zinc-blende HgSe, (110) facet, 6.6 Å slab by DFT (PBEsol) => ionization energy 5.37 eV; vs observed: HgSe (F-43m): ionisation energy 5.8 eV (photoelectric threshold)
AsGaInN (R3m, rhombohedral), (11-20) facet, 7.1 Å slab by DFT-LDA => ionization energy 4.75 eV
GeSi5 (Imm2, orthorhombic), (010) facet, 5.8 Å slab, dangling bonds saturated with H by DFT-LDA => ionization energy 4.84 eV
BiSbSeTe2 (R3m, rhombohedral), nanosheet, 1-layer slab by RPBE+D3 (remark: doubtful) => ionization energy 5.64 eV